Computed values

bare Mo(110) vs. amorphous Si3N4, NH2 and NH densities 4.3 and 4.3 nm⁻², initial uptake of bis(tert-butylimido)bis(dimethylamido)molybdenum after the inhibitor pyridine (100 Pa; a full layer wherever it stays), gas-phase precursor at a pressure of 10 Pa / transition-state theory on rev-vdW-DF2//r2SCAN+rVV10 (no better than guessing on published processes) (remark: this method missed its lab check on sticking probabilities; first steps on ideal surfaces, not a film's selectivity; one patch of a glass that a learned potential made; the slab has a lower form; this approach missed its lab check on selectivity; uptake on Mo(110) may be too low) / log10 of the uptake selectivity for Mo(110) over Si3N4 (ratio of rates) at 150 °C: -50.2 / log10 of the uptake selectivity for Mo(110) over Si3N4 (ratio of rates) at 250 °C: -41.0 / log10 of the uptake selectivity for Mo(110) over Si3N4 (ratio of rates) at 350 °C: -34.8